Formula & Space group & System & Method & Remark & Result \\
\hline
LaPt2Mg2 & P4/mmm & - & vdW-DF3-opt2 & - & ΔH$_{f}$ -0.85 eV atom⁻¹ \\
HfNbSi & Ima2 & - & DFT-HSE06 & - & computed band gap E$_{g}$ 0.00 eV \\
ScCd2 & P6/mmm & on the lattice of ScZn2 & HSE12s & without LO-TO splitting & maximum zone-center phonon frequency (no LO-TO splitting) 263 cm^-1 \\
AlInWO6 & P312 & (10-10) biaxial strain, ε = -1% & DFT-PBEsol & - & lowest zone-center optical phonon frequency (negative if imaginary) 105.9 cm^-1; ε$_{∞}$ (isotropic average) 5.822; orientationally averaged refractive index in the long-wavelength limit 2.413 \\
Lu$_{2}$S & P6$_{3}$mc & - & r2SCAN+SOC & - & volume per atom 23.3 Å3/atom \\
CaTlSbBr$_{5}$Cl & P1 & - & DFT-r2SCAN & - & ε$_{∞}$ (isotropic average) 3.803; orientationally averaged refractive index in the long-wavelength limit 1.950 \\
PbSi$_{4}$C$_{5}$ & I-4 & - & DFT (LDA) & doubtful: it includes the strain energy of another functional's geometry & ΔH$_{f}$ 0.13 eV atom⁻¹ \\
CrB-type ScSi & Cmcm & -2% strain applied along the [010] axis & HISS & without LO-TO splitting & maximum zone-center phonon frequency (no LO-TO splitting) 419 cm^-1 \\